{"formula": "HfAg", "sg": "P4/nmm", "case": "(001) slab", "xc": "r²SCAN", "oxygen adsorption energy calculated with the r²SCAN functional [eV]": -1.03, "r2SCAN E_ad(OH) [eV]": -0.96, "r2SCAN adsorption energy of O relative to that of OH [eV]": -0.07}
{"formula": "Cs3Cu2Br6", "sg": "I4/mmm", "xc": "r²SCAN", "net magnetization [μB per atom]": 0.0}
{"formula": "AgCoS2", "sg": "I-42d", "xc": "r²SCAN", "net magnetization [μB per atom]": 0.0}
{"formula": "Y4InS2", "sg": "Cmcm", "xc": "r²SCAN", "crystal density [g/cc]": 5.04, "decomposition energy ΔE_d (compound minus competing phases) [meV/atom]": 5, "cohesive energy [eV/atom]": 5.07, "D(E_F) [per eV per atom]": 0.62}